SiSe2 (P42/mnm) / r²SCAN / density: 4.699 g/cm³ / mean distance to the nearest neighbour: 2.384 Å / lattice constant a: 6.117 Å / lattice constant c: 3.514 Å / shortest distance from Si to another atom: 2.384 Å; vs expt.: SiSe2 (Ibam): density 3.65 g/cm³
trigonal MgCdZn2S4 (P3m1), +1% biaxial strain in (0001), no Poisson relaxation / PBEsol (remark: without LO-TO splitting) / highest zone-center phonon frequency: 370 cm-1
BiSb5Se9, two-dimensional crystal, uniaxial strain of +2.4% in the sheet plane, transverse to the shortest primitive vector, no Poisson relaxation / PBEsol / ionization energy: 5.49 eV
cubic ScPb2PSe6 (Fm-3m) / PBEsol / formation energy: -0.30 eV/atom
monoclinic HCrO2 (Pm), +1.2% [001] uniaxial strain / PBEsol / net magnetic moment: 0.00 μB/atom
orthorhombic Sn2BiBr (Amm2), pressure: 1.5 GPa / optB86b-vdW / calculated band gap: 0.00 eV
Tl2CoFeF7 (Imma) / r²SCAN / net magnetic moment: 0.18 μB/atom
Ag2CuSn (P-6m2) / PET-MAD-S 1.6 (machine-learned potential) / lowest optical phonon at the zone centre (negative if imaginary): 26.16 cm⁻¹
tetragonal EuSm2S4 (I-42d) / PBE+U / formation energy: -2.37 eV/atom
orthorhombic CaCuOS (Pmmm), pressure: 15 GPa / PBEsol (remark: doubtful) / density of states within about 0.2 eV of the Fermi level: 0.232 states/eV per atom
Zn2SSe (P3m1), +1% biaxial strain in the (0001) plane, other dimensions held / r²SCAN / mean electron effective mass: 0.17 m_e
rhombohedral TiV3O6 (R3) / PBE / density of states at the Fermi level: 0.619 states/eV per atom / spin polarisation near the Fermi level: 33.12 % / largest spin moment on one atom: 1.563 μB